Calculated properties

zinc-blende carborundum, Ir-on-Si substitution (IrSi), charge state +1
functional: r²SCAN
Ir displacement from the ideal lattice site: 0.00 angstrom

cubic diamond (carbon), substitutional Ir dopant (IrC), charge state +1
functional: r²SCAN
Ir displacement from the ideal lattice site: 0.00 angstrom

diamond cubic elemental silicon, substitutional Ir dopant (IrSi), charge state +1
functional: r²SCAN
Ir displacement from the ideal lattice site: 0.00 angstrom